Calculated properties

We ran r2SCAN meta-GGA on tin-119 Mössbauer spectra of intermetallic Ca2InSn [#225] and found that its Sn Mössbauer isomer shift with respect to CaSnO3 or SnO2 is 2.17 mm/s and its Sn quadrupole splitting is 0.00 mm/s.
When the 119Sn Mössbauer spectrum of Sr3In4Sn2 [C2/m] is calculated with r2SCAN meta-GGA, the Sn Mössbauer isomer shift with respect to CaSnO3 or SnO2 is 1.91 mm/s, the Sn quadrupole splitting is 1.52 mm/s, the electric field gradient V_zz at Sn is -18.0 ×10²¹ V/m² and the Sn-site field-gradient asymmetry parameter is 0.33.
We ran r2SCAN meta-GGA on tin-119 Mössbauer spectra of intermetallic SrIrInSn [#160] and found that its Sn Mössbauer isomer shift with respect to CaSnO3 or SnO2 is 1.79 mm/s, its Sn quadrupole splitting is -1.65 mm/s, its electric field gradient V_zz at Sn is 19.9 ×10²¹ V/m² and its Sn-site field-gradient asymmetry parameter is 0.00.
We ran r2SCAN meta-GGA on tin-119 Mössbauer spectra of intermetallic Mg14FeSn [#38] and found that its Sn Mössbauer isomer shift with respect to CaSnO3 or SnO2 is 2.18 mm/s, its Sn quadrupole splitting is 0.14 mm/s, its electric field gradient V_zz at Sn is -1.71 ×10²¹ V/m² and its Sn-site field-gradient asymmetry parameter is 0.12.
When tin-119 Mössbauer spectra of lanthanum tin silicide La12SnSi6 [#204] is calculated with r2SCAN meta-GGA, the Sn Mössbauer isomer shift with respect to CaSnO3 or SnO2 is 1.78 mm/s and the Sn quadrupole splitting is 0.00 mm/s.
We ran r2SCAN meta-GGA on the 119Sn Mössbauer spectrum of La3RhIrPdSn3 [P-6] and found that its Sn Mössbauer isomer shift with respect to CaSnO3 or SnO2 is 1.80 mm/s, its Sn quadrupole splitting is -0.89 mm/s, its electric field gradient V_zz at Sn is 9.41 ×10²¹ V/m² and its Sn-site field-gradient asymmetry parameter is 0.96.
When the 119Sn Mössbauer spectrum of KSnI2Br [P21/m] is calculated with r2SCAN+rVV10, the Sn Mössbauer isomer shift with respect to CaSnO3 or SnO2 is 3.85 mm/s, the Sn quadrupole splitting is 0.54 mm/s, the electric field gradient V_zz at Sn is -6.57 ×10²¹ V/m² and the Sn-site field-gradient asymmetry parameter is 0.06.
We ran r2SCAN+rVV10 on tin-119 Mössbauer spectra of thallium bismuth tin telluride TlBiSnTe3 [#11] and found that its Sn Mössbauer isomer shift with respect to CaSnO3 or SnO2 is 2.85 mm/s, its Sn quadrupole splitting is 0.85 mm/s, its electric field gradient V_zz at Sn is -9.17 ×10²¹ V/m² and its Sn-site field-gradient asymmetry parameter is 0.87.